Computed values

1. orthorhombic Sr2ScGaO5: DFT-HSE06 calculated band gap Eg 4.50 eV
2. perovskite KCoF3 (space group Pm-3m, cubic): r2SCAN+U calculated band gap Eg 3.88 eV
3. orthorhombic Cs2BeSiO4 (space group Imm2, orthorhombic): DFT-HSE06 calculated band gap Eg 6.34 eV
4. monoclinic Bi2O3 (space group Cm, monoclinic): DFT-HSE06 calculated band gap Eg 2.12 eV [lab value: Bi2O3 (phase not stated): band gap 2.8 eV (n-type electrode)]
5. SeOBrCl (space group P-1): DFT-HSE06 calculated band gap Eg 3.40 eV
6. cubic CaPbF6 (space group Fm-3m, cubic): DFT-HSE06 calculated band gap Eg 6.04 eV
7. cubic Cs2AgLaCl6 (space group Fm-3m, cubic): DD-r2SCANH with spin-orbit coupling calculated band gap Eg 6.87 eV
8. tetragonal Ba3MnSbF5 (space group P4/nmm, tetragonal): r2SCAN+U calculated band gap Eg 1.38 eV
9. monoclinic MnNbO4 (space group Pc, monoclinic): r2SCAN+U calculated band gap Eg 1.56 eV
10. rhombohedral In3Cr4F12 (space group R-3m, rhombohedral): r2SCAN+U calculated band gap Eg 0.57 eV
11. orthorhombic Rb2O2 (space group Immm, orthorhombic), start: HSE06: GW (G0W0 from HSE06) calculated band gap Eg 5.04 eV
12. cubic MnCr4S8 (space group F-43m, cubic): DFT-r2SCAN calculated band gap Eg 0.00 eV
13. Ag3F8 (space group C2/m): DFT-HSE06 calculated band gap Eg 1.04 eV
14. rhombohedral Fe3RhF12 (space group R-3c, rhombohedral): r2SCAN+U calculated band gap Eg 1.73 eV
15. rhombohedral LaMg3As3 (space group R3m, rhombohedral): DFT-HSE06 calculated band gap Eg 1.09 eV
16. cubic LiFePd6 (space group Fm-3m, cubic): DFT-PBE calculated band gap Eg 0.00 eV